| Crystal | Space group | Theory | Result | measured |
|---|---|---|---|---|
| 2H-aluminum phosphide | - | LDA | static dielectric constant ε0 10.6 | AlP (cubic, F-43m): static permittivity = 9.6 |
| rock-salt scandium monoselenide | - | PBEsol | density of states within about 0.2 eV of the Fermi energy 0.586 states/eV per atom; mean Fermi velocity ⟨vF⟩ 6.737 10⁵ m/s; VRH shear modulus G 44.11 GPa; aggregate Young's modulus Y (VRH) 114.2 GPa; elastic modulus C11 226.9 GPa; elastic modulus C12 25.29 GPa | - |
| titanium ruthenium oxide (TiRuO4) | No. 31 | PBEsol | volume per atom 10.4 Å^3/atom | - |
| Hg1 Se1 Sn1 Te1 | No. 160 | r2SCAN | density of states within about 0.2 eV of the Fermi energy 0.405 states/eV per atom; mean Fermi velocity ⟨vF⟩ 6.797 10⁵ m/s | - |